Computed values

Crystal & Space group & Case & Method & Remark & Result \\
\hline
reaction WHCl$_5$(g) + e⁻ → WCl$_5$(g) + H⁻(g) & - & - & PBE0-D3(BJ)//ωB97X-D3(BJ) & not checked against measurements & thermochemical threshold energy at 0 K 0.72 eV \\
amorphous In-Ga-Zn oxide (In:Ga:Zn = 3:1:1) & - & O atom (neighbours Ga at 1.99 Å (which has 5 O), In at 2.16 Å (5 O), Ga at 2.20 Å (5 O), In at 2.38 Å (6 O)), defect-free, quenched sample 2, 1 eV broadening, energy scale calibrated to ZnO's measured peak & r²SCAN with a full core hole & not checked against measurements; a learned potential made the glass & peak cross-section of the O K-edge absorption (1st of 3 peaks) 0.91 Mb; peak cross-section of the O K-edge absorption (2nd of 3 peaks) 0.88 Mb; peak cross-section of the O K-edge absorption (3rd of 3 peaks) 0.33 Mb \\
Mo & Im-3m, cubic & randomly distributed H interstitials, 3.0 defects per 100 lattice sites, static lattice, directionally averaged & r²SCAN + Kubo-Greenwood on PBEsol geometries & not checked against measurements & residual resistivity 2.7 μΩ cm; residual resistivity per defect concentration 0.90 μΩ cm per % of sites \\
clean Ru(0001) & - & C atom (bonded to 2 H and 2 C) of intact adsorbed 3-hexyne, surface coverage 0.99 nm⁻² & PBEsol ΔSCF on r²SCAN+rVV10 geometries & not checked against measurements & core-level C 1s binding-energy shift (relative to C bonded to 2 H and 2 C in gaseous hexyne, after adding the adsorbate-free surface's work function) -1.48 eV \\
the gas-phase reaction Sc(MeCp)3 → Sc(cyclo[C(CH2)CHCHCHCH])(MeCp) + cyclo[C(CH3)CHCH2CHCH] & - & - & transition-state theory on PBE0-D3(BJ) with Lindemann falloff & the same calculation in ωB97M-V missed its lab check on main-group rates; the saddle lies below the separated products; a bond opens before this saddle, over an unknown barrier & log10 of an upper bound on the rate constant in s⁻¹ (300 °C, in 100 Pa of N2) -2.7 \\
A-La$_2$O$_3$ & - & Ce substituting for La (CeLa) & HSE & less sure for a partly filled d or f shell; r2SCAN misplaces the host's 4f levels; the host's gap may be too narrow; not checked against measurements & transition level above valence band (+1/0) 2.76 eV; transition level below conduction band (+1/0) 2.51 eV; transition level above valence band (0/-1) 5.07 eV; transition level below conduction band (0/-1) 0.20 eV \\
SiMe4 adsorbed on Si0.5Ge0.5(100)-(2×1), with one Cl on each dimer atom & - & undissociated, 0.82 molecules/nm² & rev-vdW-DF2//r²SCAN+rVV10 & not checked against measurements; one random arrangement of the alloy & adsorption energy (negative if bound) -0.26 eV \\
clean Cu(111) & - & C atom (in C3H7Cl2Si; bonded to 2 H, C and Si) of reacted Si(nPr)Cl3 (split into C3H7Cl2Si (on Cu) and Cl (on Cu)), surface coverage 1.14 nm⁻² & r²SCAN on r²SCAN+rVV10 geometries & other products may be lower & Bader charge of C (ground state) -0.68 e; Bader charge of C (with the core hole, counting its charge) -1.37 e; adsorbate's gain of Bader electrons with the core hole (which overstates the charge transfer) 0.62 \\
perovskite SrTiO3 with 1 Ga for Ti and 1 Nb for Ti in 4 formula units & - & lowest arrangement found, stress-free, space group P4, pseudocubic axes a ≤ b ≤ c & GGA-PBEsol & not checked against measurements; functionals disagree on whether it's polar; omits the quantum motion that keeps real SrTiO3 non-polar; includes local shifts around the defects & mean polar displacement of Ti along a 0.000 Å; mean polar displacement of Ti along b 0.000 Å; mean polar displacement of Ti along c 0.060 Å \\
the gas-phase dissociative ionization e⁻ + GaH(OtBu) → GaH + OtBu⁺ (rearranged) + 2 e⁻ & - & - & CCSD(T)//ωB97X-D3(BJ) & not checked against measurements & thermochemical threshold energy at 0 K 8.40 eV \\
TS of the ligand exchange BCl$_3$(g) + AlH$_3$(g) → BHCl$_2$(g) + AlH$_2$Cl(g) & - & singlet pathway, elementary step 2 of 2 & ωB97X-D3(BJ) & - & Al-Cl distance (bond that the reaction forms) 2.15 Å; Al-Cl Mayer bond order (bond that the reaction forms) 0.95 \\
β-Si$_3$N$_4$(0001) bearing 6.0 NH$_2$ groups and 6.0 NH groups per nm² & - & reaction N-H* + AlMe3 → N-AlMe2* + CH4 (first ligand exchange), surface cell area 1.50 nm² & r²SCAN+rVV10 & - & length of the new Al-N bond in the product 1.78 Å \\